First-principles data

Q: What does r2SCAN+D4 give for BrCl₃P (space group No. 8)?
A: The computed band gap is 2.4 eV.

Task: estimate the r2SCAN result for C₄CrTi₃ (space group No. 221) (NSP calculation).
Answer: volume 10 Å³/atom

Task: estimate the r2SCAN+rVV10 result for TaNbB2O8 (space group I-4m2).
Answer: magnetic moment 0.0 μB/atom

Q: What does r2SCAN+rVV10 give for Rb2Pb2S3 (space group C2/c)?
A: The density is 4.79 g/cm³, the energy above competing phases is 11 meV/atom and the cohesive energy is 3.39 eV/atom.

Task: estimate the r2SCAN+rVV10 result for As₂KNaO₁₂Te₂ (space group No. 147).
Answer: volume 13 Å³/atom

Q: What does optB86b-vdW give for BiBrO₂Sr (space group No. 107)?
A: The density is 6.50 g/cm³ and the energy above competing phases is 41 meV/atom.

Q: What does r2SCAN give for HgSr (space group No. 227)?
A: The magnetic moment is 0.0 μB/atom.

Q: What does r2SCAN give for CaGdB8 (space group Cmmm)?
A: The formation energy is -0.6 eV/atom.

Task: estimate the r2SCAN+rVV10 result for Br₂STl₄ (space group No. 99).
Answer: magnetic moment 0.0 μB/atom

Q: What does r2SCAN+rVV10 give for LiPbBr3 (space group Pnma)?
A: The volume is 26 Å³/atom.

Q: What does r2SCAN give for AgCd (space group No. 140)?
A: The magnetic moment is 0.0 μB/atom.

Q: What does r2SCAN give for AlLi₄Ni₃O₈ (space group No. 12)?
A: The density is 4.52 g/cm³, the energy above competing phases is 13 meV/atom, the cohesive energy is 4.81 eV/atom and the states at Fermi level is 0.16 per eV per atom.

Q: What does r2SCAN give for Ac₂RaS₄ (space group No. 122)?
A: The volume is 28 Å³/atom.

Task: estimate the r2SCAN+rVV10 result for Bi₂HgTe₃ (space group No. 164).
Answer: formation energy -0.2 eV/atom

Q: What does r2SCAN give for CuHf₃Ir₅ (space group No. 189)?
A: The formation energy is -0.6 eV/atom.

Q: What does r2SCAN give for Al₂CuO₄ (space group No. 141)?
A: The computed band gap is 0.5 eV.